Computed values

ordered Hf0.5Zr0.5O2 (Pc, No. 7), Mg-Ti pair (Mg_Hf–Ti_Hf), an ordered alloy, in its lowest form at each charge
functional: DFT (r2SCAN)
remark: the pair may not be bound; its two charges lie on unlike sites or axes; not checked against measurements
(-2/-3) triple acceptor level above the valence band: 3.68 eV
d(ET − EV)/dp, -2/-3 level: 24 meV/GPa
rate of change with pressure of EC − ET for the (-2/-3) level: -11 meV/GPa

monoclinic ZrO2 (P21/c, No. 14), Co on the Zr site, charge +2, spin 5/2, about C1 symmetry, nucleus: Zr with 7 O at 2.02 to 2.28 Å, 3.93 Å from the atom with the most spin
functional: r2SCAN on HSE06 geometries
remark: a lower, rearranged state exists; the ground state is unsure
local spin population from Voronoi analysis: -0.023 electrons

O_i in amorphous InGaZnO4 with a low mass density of 4.75 g/cm³, at a site where it rests at charge 0 as a peroxide ion, with O bonded to Ga at 1.91 Å, Zn at 2.03 Å, and O bonded to Ga at 1.89 Å, Zn at 2.20 Å, Fermi level at the conduction band minimum, against ½O2
functional: HSE06 (relaxed in HSE06)
remark: a learned potential made the glass; not checked against measurements, and a related check on crystals missed; one site in one model; a lower form exists
defect formation energy, q = 0: 1.01 eV

amorphous In-Ga oxide (In:Ga = 1:5), O atom (bonded to 4 Ga; 3.86 Å from the defect) at interstitial H (charge -1; as H on metal; nearest metals Ga at 1.5 Å, Ga at 2.7 Å, Ga at 2.8 Å, Ga at 2.9 Å and Ga at 3.1 Å)
functional: DFT (r2SCAN)
remark: such values missed their lab check; a learned potential made the glass; usually not the lowest form at this charge
C_Q(¹⁷O): 2.54 MHz
asymmetry ηQ of the quadrupole coupling tensor: 0.42

o-HfO2 (Pca21, No. 29), Si-Ti pair (Si_Hf–Ti_Hf), charge -3, spin 3/2, about C1 symmetry, nucleus: Ti with 7 O at 2.19 to 2.40 Å, part of the defect and with the most spin
functional: r2SCAN on HSE06 geometries
remark: a state with opposed spins is lower; the ground state is unsure; the electron may be partly the host's own
local spin population from Voronoi analysis: 1.600 electrons

monolayer TaOBr2 in the NbOI2 structure, relaxed from a polar start
functional: r2SCAN+rVV10
remark: not checked against measurements; it has no polar well
valence band maximum relative to the vacuum above (at X): -5.679 eV
Y-valley conduction band edge Ec relative to the vacuum level on the upper side: -4.478 eV

Si(111), with one OH on each top Si atom, band of the torsion of OH bonded to Si (2 modes per cell) at the reacting site before the step O-H* + MoO2Cl2 → O-MoO2Cl* + HCl, 1.2 nm² cell
functional: r2SCAN+rVV10
remark: not checked against measurements; an idealized termination; less sure, as it couples to atoms that were held
IIR per cell (E ⊥ surface): 0.1 km/mol

cubic GaAs, W on the Ga site, charge -1, atom: Ga with 4 As at 2.45 to 2.46 Å, 4.0 Å from the defect
functional: PBEsol ΔSCF on r2SCAN geometries
remark: such values missed their lab check, which had only other elements; one k-point can split like atoms by about 0.3 eV
Ga 2p BE shift vs. pristine crystal: -0.43 eV

gaseous WF6, name: tungsten hexafluoride
functional: G0W0@ωB97X-D3(BJ)//ωB97X-D3(BJ)
remark: not checked against measurements
electron binding energy of occupied level 7, numbered downward from the highest with degenerate levels taken together: 37.3 eV
electron binding energy of occupied level 8, numbered downward from the highest with degenerate levels taken together: 38.3 eV

bare Ru(0001) surface, one impact of a neutral 25 eV H atom, incident along the normal, on a line that passes 0.77 Å from Ru at the top and 1.30 Å from Ru 2.0 Å below the top, slab at 0 K
functional: r2SCAN molecular dynamics
remark: not checked against measurements; one trajectory, not a mean; leaves out the loss to the electrons, which may be larger
H kinetic energy after reflection: 23.89 eV
fraction of incident energy retained by the reflected H: 95.6 %
outgoing angle of the reflected hydrogen atom with respect to the surface normal: 20 °
angle between the incoming and outgoing velocity vectors of the reflected hydrogen: 160 °

RuF5 adsorbed on Ru/Si-terminated CsCl-type RuSi(110) precovered with 14.4 Si per nm², 0.97 nm² cell
functional: RPBE//rev-vdW-DF2
remark: the same calculation in rev-vdW-DF2 missed its lab check on clean surfaces; an adsorbed state may be short-lived; it may split as it lands
E_ads (negative if bound): -3.97 eV

bilayer of PtSSe (S-Pt-Se from the bottom) midway between AbC AbC and AbC BcA stacking, sites lettered from the bottom, anions in capitals
functional: rev-vdW-DF2
remark: not checked against measurements; sensitive to the choice of valence shells
E − E(AbC AbC): 57.94 meV per unit cell
perpendicular distance between facing atomic planes of neighbouring layers: 2.995 angstrom

reaction Co(acac)3* → Co(CH3C(O)CHC(CH2)O)(acac)2* + H* on Si-terminated CoSi2(111) precovered with 16.1 Si per nm², 1.49 nm² cell, acac: acetylacetonate
functional: optB88-vdW//rev-vdW-DF2
remark: the same calculation in rev-vdW-DF2 missed its lab check on clean surfaces' barriers; it binds differently on the clean surface
ETS(covered) − ETS(clean), both relative to the gas phase: 0.13 eV

(101) surface of α-cristobalite SiO2 with a single-silanol density of 4.9 nm⁻², C atom (in C6H19HfN4; bonded to 3 H and N; one of 2 alike) of the adsorbed product of the step O-Hf(NEtMe)3* + N2H4 → O-Hf(NEtMe)2(NHNH2)* + HNEtMe (earlier: Hf(NEtMe)4 binds at O-H and loses NEtMe as HNEtMe), coverage 0.61 per nm²
functional: r2SCAN ΔSCF on r2SCAN+rVV10 geometries
remark: not checked against measurements; the product may have lower forms
carbon 1s core-electron binding-energy shift relative to C bonded to 3 H and N in gaseous Hf(NEtMe)4, averaged over 4 such atoms: 0.09 eV
C 1s ΔEi, initial-state part, relative to C bonded to 3 H and N in gaseous Hf(NEtMe)4, averaged over 4 such atoms: 0.48 eV
final-state part of the C 1s binding-energy shift vs. the mean of 4 C atoms bonded to 3 H and N in gas-phase Hf(NEtMe)4: -0.39 eV

monoclinic (P21/c) ZrO2 with Al on 3.12% of the cation sites and Cl on 1.56% of the anion sites, stress-free, one quasi-random Zr31AlO63Cl cell
functional: r2SCAN+rVV10
crystallographic density: 5.737 g cm⁻³
ω_eff of the polar phonons: 347 cm⁻¹

Sc substituting for one Ir atom 4.6 Å beneath the stepped Ir(211) surface
functional: BEEF-vdW on rescaled rev-vdW-DF2 geometries
remark: the same calculation in rev-vdW-DF2 missed its lab check on pure metals
E_sub (Sc replacing Ir, solid Sc and Ir as references): -1.93 eV

tetragonal HfSiO4 (I41/amd, No. 141), Bi on the Hf site, charge 0, spin 1/2, about D2d symmetry, nucleus: O with 1 Si at 1.63 Å, 1 Hf at 2.12 Å and 1 Bi at 2.35 Å, 2.35 Å from the atom with the most spin, mean of 4 alike
functional: DD-PBE0 on HSE06 geometries
¹⁷O hyperfine coupling (Axx + Ayy + Azz)/3: -14.3 MHz
¹⁷O anisotropic hfi parameter (A∥ − a)/2: -10.7 MHz
electric quadrupole interaction constant eQV_zz/h of O-17: 3.25 MHz
local spin population from Voronoi analysis: 0.061 electrons

rutile SnO2 (P42/mnm, No. 136), Ag on the Sn site, charge -1, spin 1, about D2h symmetry, nucleus: O with 3 Sn at 2.04 to 2.08 Å, 4.69 Å from the atom with the most spin, mean of 2 alike
functional: hybrid DFT (HSE06)
atomic p spin population ρp (PAW sphere): 0.013 electrons

amorphous In-Zn oxide (In:Zn = 1:3), Zn atom (bonded to 4 O at 1.95 to 2.01 Å) (the higher in coupling of 2 such), defect-free, quenched sample 5
functional: HSE06 on r2SCAN geometries
remark: such values missed their lab check; a learned potential made the glass
C_Q (e²qQ/h) of ⁶⁷Zn: 18.0 MHz

polar orthorhombic ZrO2 doped with 3.12% Sr (cation-site basis) with both compensating (1.56%) and uncompensated (3.12%) vacancies on the O sites, stress-free, one quasi-random Zr31SrO61 cell, uniform polarization reversal with oxygen crossing the cation planes, through Pbcm
functional: HSE06 on r2SCAN+rVV10 geometries
remark: not checked against measurements
activation barrier for ferroelectric switching: 159.4 meV per formula unit

the reactant complex of the gas-phase protolysis In(OH)Cl2 + H2O → In(OH)2Cl + HCl, singlet
functional: PBE0-D3(BJ)//ωB97X-D3(BJ)
remark: not checked against measurements
H_rel (298 K, separated reactants as zero): -73.3 kJ mol⁻¹

Pt(CH3)3Cp adsorbed on Si-terminated PtSi(011) (axes b < a < c) precovered with 17.7 Pt per nm², 1.58 nm² cell
functional: rev-vdW-DF2
remark: this method missed its lab check on clean surfaces
formation energy (against Pt(CH3)3Cp(g)): -1.89 eV

Ta (Im-3m), P migration by the interstitial mechanism, under 1 bar each of PH3 and H2, as if the solution stayed dilute and no compound formed
functional: PBEsol + harmonic transition-state theory on rescaled r2SCAN geometries and vibrations
remark: not checked against measurements; beyond the dilute limit, so only a formal value
log10 permeability in atoms/(m·s) at 800 °C: 17.4

zinc-blende InP (F-43m, No. 216), interstitial H, charge 0, spin 1/2, about C3v symmetry, nucleus: In with 4 P at 2.55 to 2.56 Å, 4.23 Å from the atom with the most spin, mean of 3 alike
functional: DD-PBE0 on HSE06 geometries
remark: this charge is never the stable one
local spin population from Voronoi analysis: 0.019 electrons

diamond (C), B-vacancy pair (B_C–V_C), net spin 0 μB at charge +1 and 1 μB at charge 0
functional: DD-r2SCAN
(+1/0) donor level above the valence band: 0.80 eV
(+1/0) donor level below the conduction band: 4.79 eV

one Zr atom on a free-standing 1H-WS2 monolayer with an S tetravacancy, two adjacent sites vacant in both the top and bottom faces
functional: r2SCAN+rVV10
remark: this method missed its lab check
saddle-point energy for passing through, measured from the free-atom limit: -3.04 eV
energy change on moving one Zr atom from the bulk to the transition state for crossing the sheet: 2.92 eV
transition-state energy for passing through the sheet, relative to an adatom on the pristine sheet: -0.81 eV

amorphous InGaZnO_x (In/Ga/Zn molar ratio 5/1/6), O atom (bonded to 2 In and 2 Zn; 3.47 Å from the defect) at an O vacancy holding one H (charge +1; as H on metal; the missing O was bonded to 2 In and 1 Ga; nearest metals Ga at 1.8 Å, In at 2.5 Å, In at 2.5 Å, Zn at 3.2 Å and In at 3.6 Å)
functional: DFT (r2SCAN)
remark: not checked against measurements; a learned potential made the glass; without the cell's charged background, about 0.2 eV higher per unit of positive charge; with the core hole its sign may differ
ΔEB(O 1s, initial state) with respect to the pristine-film O average: 0.35 eV
initial-state O 1s core-level shift (CLS) from the same atom's binding energy in the pristine structure: 0.00 eV

amorphous In-Zn oxide (In:Zn = 1:1), O atom (bonded to 2 In and 2 Zn; 2.78 Å from the defect) at interstitial H (charge -1; as H on metal; nearest metals Zn at 1.6 Å, In at 1.9 Å, Zn at 2.2 Å, In at 3.2 Å and In at 3.2 Å)
functional: LAK on r2SCAN geometries
remark: such values missed their lab check; a learned potential made the glass; usually not the lowest form at this charge; the sign means little, as η is near 1
C_Q(¹⁷O): 1.31 MHz

one Al adatom on strained Rh(111) (εxx = εyy = +1.5%)
functional: DFT-PBEsol
nearest-neighbor Rh distance at the lowest-energy site: 2.39 angstrom
adatom height at the lowest-energy site, relative to the outermost atom of the clean surface: 1.75 angstrom
q_Bader at the most stable adsorption site: 1.25 e
magnitude of the Hirshfeld atomic spin population N↑ − N↓ of the adatom at the minimum-energy site: 0.00 μB
ΔE(hcp − fcc): -0.118 eV

Si4O5N2/Si(001) stack, Si atom (bonded to 2 O at 1.58 to 1.64 Å and 2 N at 1.74 to 1.77 Å; bonded to the added O; 2.0 Å into the amorphous Si4O5N2 from the interface) at a Si dangling bond (backed by two N and one O) with added O (charge -1; 2.7 Å into the amorphous Si4O5N2 from the interface) in a stack
functional: r2SCAN ΔSCF on HSE06 geometries
remark: atoms' shifts narrowly missed their lab check; one small model of the interface; the frozen core made Si's shifts 12% too large in test molecules
Si 2p chemical shift relative to the same atom in the absence of the defect: -0.43 eV

amorphous Ga-Zn oxide (Ga:Zn = 2:1), O atom (neighbours Ga at 1.79 Å (which has 4 O), Ga at 1.82 Å (4 O), Zn at 2.10 Å (5 O); 3.01 Å from the defect) at an O vacancy (charge +2; the missing O was bonded to 3 Ga; nearest metals Ga at 2.0 Å, Ga at 2.5 Å, Ga at 3.1 Å, Ga at 3.5 Å and Ga at 3.5 Å)
functional: LAK ΔSCF on r2SCAN geometries
remark: not checked against measurements; a learned potential made the glass; without the cell's charged background, about 0.2 eV higher per unit of positive charge
O 1s core-level binding energy shift relative to the O average in the defect-free film: -0.13 eV

amorphous InGaZnO_x (In/Ga/Zn molar ratio 3/2/1), O atom (bonded to 1 In, 1 Ga and 1 Zn; 2.62 Å from the defect) at interstitial H (charge +1; as a hydroxyl; nearest metals In at 2.3 Å, In at 2.5 Å, In at 2.6 Å, Zn at 2.7 Å and In at 2.8 Å)
functional: LAK on r2SCAN geometries
remark: such values missed their lab check; a learned potential made the glass
C_Q(¹⁷O): 4.73 MHz